First-principles data

r2SCAN+U run on lithium iron plutonium oxide LiFePuO₆ in P4₂nm finished: formation energy relative to the convex hull = 184 meV atom⁻¹, ρ = 6.50 g cm⁻³